r²SCAN+rVV10 gives the reaction W(NtBu)2(NMe2)2 → W(NtBu)2(NMe2)* + NMe2* (dissociative adsorption) on bare TiN(100) (1.16 nm² cell) a zero-point vibrational contribution to ΔE_ads in the pre-reaction state of 0.04 eV and a zero-point energy correction to the reaction energy from the separated reactants to the product of 0.00 eV. r²SCAN+rVV10 gives the etch step (*Ge)(*GeH)GeBr2 + HBr(g) → (*Ge)GeBr3 + *GeH2 (HBr breaking the Ge-Ge chain bond; once the site has reacted with 1 HBr) on hydrogen-terminated germanium (110) with one Ge-H bond per top-layer atom (simulation box with 1.36 nm² in-plane area) a vibrational zero-point correction to ΔE_ads of the unreacted molecule of 0.03 eV.